Calculated properties

ωB97X-D3(BJ) gives the protonolysis reaction SiH(CH₃)₂(OH)(g) + H₂O(g) → SiH(CH₃)(OH)₂(g) + CH₄(g) an activation entropy at 298 K and 1 bar (from separated reactants, singlet path) of -166.7 J/(mol K) and a zero-point contribution to the activation enthalpy (from separated reactants, singlet path) of 2.3 kJ/mol.

ωB97X-D3(BJ) gives the protonolysis reaction SiF₄(g) + H₂O₂(g) → SiF₃OOH(g) + HF(g) an activation entropy at 298 K and 1 bar (from separated reactants, singlet path) of -146.8 J/(mol K) and a zero-point contribution to the activation enthalpy (from separated reactants, singlet path) of -3.9 kJ/mol.

ωB97X-D3(BJ) gives the gas-phase protolysis TaH2(NH2)Cp2 + NH3 → TaH(NH2)2Cp2 + H2 an activation entropy at 298 K and 1 bar (from separated reactants, singlet path) of -145.0 J/(mol K) and a zero-point contribution to the activation enthalpy (from separated reactants, singlet path) of -8.0 kJ/mol.

ωB97X-D3(BJ) predicts that H₂O oxidative addition at Ir(Me-amd)(CO)₂ forming IrH(Me-amd)(OH)(CO)₂ in the gas phase (Me-amd: N,N'-dimethylacetamidinate) has an activation entropy at 298 K and 1 bar (from separated reactants, singlet path) of -151.8 J/(mol K) and a zero-point contribution to the activation enthalpy (from separated reactants, singlet path) of -1.9 kJ/mol.

ωB97X-D3(BJ) gives the gas-phase protolysis of SiH₂(N(CH₃)₂)(OH) with H₂O to SiH(N(CH₃)₂)(OH)₂ + H₂ an activation entropy at 298 K and 1 bar (from separated reactants, singlet path) of -166.6 J/(mol K) and a zero-point contribution to the activation enthalpy (from separated reactants, singlet path) of 2.0 kJ/mol.

ωB97X-D3(BJ) gives the protonolysis reaction WH₃F₃(g) + H₂(g) → WH₄F₂(g) + HF(g) an activation entropy at 298 K and 1 bar (from separated reactants, singlet path) of -123.9 J/(mol K) and a zero-point contribution to the activation enthalpy (from separated reactants, singlet path) of 10.5 kJ/mol.

ωB97X-D3(BJ) predicts that the gas-phase addition Mo((CH3)3CN)2Cl2 + CH3OH → Mo((CH3)3CNH)((CH3)3CN)(CH3O)Cl2 has an activation entropy at 298 K and 1 bar (from separated reactants, singlet path) of -181.5 J/(mol K) and a zero-point contribution to the activation enthalpy (from separated reactants, singlet path) of -4.2 kJ/mol.

ωB97X-D3(BJ) predicts that gas-phase ligand exchange between SiF₄ and SiCl₄ to form SiClF₃ and SiCl₃F has an activation entropy at 298 K and 1 bar (from separated reactants, singlet path) of -154.6 J/(mol K) and a zero-point contribution to the activation enthalpy (from separated reactants, singlet path) of 1.3 kJ/mol.

ωB97X-D3(BJ) gives the protonolysis reaction SiH(CH₃)₃(g) + PH₃(g) → CH₃SiH(CH₃)PH₂(g) + CH₄(g) an activation entropy at 298 K and 1 bar (from separated reactants, singlet path) of -142.2 J/(mol K) and a zero-point contribution to the activation enthalpy (from separated reactants, singlet path) of 1.2 kJ/mol.

ωB97X-D3(BJ) predicts that Sc(N(CH₃)₂)3 + N₂H₄ → Sc(N(CH₃)₂)2(NH₂NH) + HN(CH₃)₂ (gas phase) has an activation entropy at 298 K and 1 bar (from separated reactants, singlet path) of -169.8 J/(mol K) and a zero-point contribution to the activation enthalpy (from separated reactants, singlet path) of -6.7 kJ/mol.

ωB97X-D3(BJ) gives the gas-phase protolysis Ti(CH3)2Cp2 + HCOOH → Ti(HCOO)(CH3)2Cp + CpH an activation entropy at 298 K and 1 bar (from separated reactants, singlet path) of -165.1 J/(mol K) and a zero-point contribution to the activation enthalpy (from separated reactants, singlet path) of -14.6 kJ/mol.

ωB97X-D3(BJ) gives the gas-phase abstraction Cu(P(CH3)3)(acac) + H → Cu(CH3C(O)CHC(CH2)O)(P(CH3)3) + H2 (acac: acetylacetonate) an activation entropy at 298 K and 1 bar (from separated reactants, doublet path) of -93.1 J/(mol K) and a zero-point contribution to the activation enthalpy (from separated reactants, doublet path) of -6.5 kJ/mol.

ωB97X-D3(BJ) gives gas-phase ligand exchange between NiHCl and SiH₄ to form NiH₂ and SiH₃Cl an activation entropy at 298 K and 1 bar (from separated reactants, triplet path) of -127.5 J/(mol K) and a zero-point contribution to the activation enthalpy (from separated reactants, triplet path) of 6.7 kJ/mol.

ωB97X-D3(BJ) predicts that the gas-phase oxidative addition of CH₃CH₂I to IrCl₃ to form Ir(C₂H₅)Cl₃I has an activation entropy at 298 K and 1 bar (from separated reactants, triplet path) of -184.2 J/(mol K) and a zero-point contribution to the activation enthalpy (from separated reactants, triplet path) of -3.4 kJ/mol.

ωB97X-D3(BJ) gives the gas-phase reaction of Zn(C₂H₅)₂ with (CH₃)₃CNH₂ to form Zn((CH₃)₃CNH)(C₂H₅) by proton transfer and C₂H₆ elimination an activation entropy at 298 K and 1 bar (from separated reactants, singlet path) of -173.3 J/(mol K) and a zero-point contribution to the activation enthalpy (from separated reactants, singlet path) of -10.6 kJ/mol.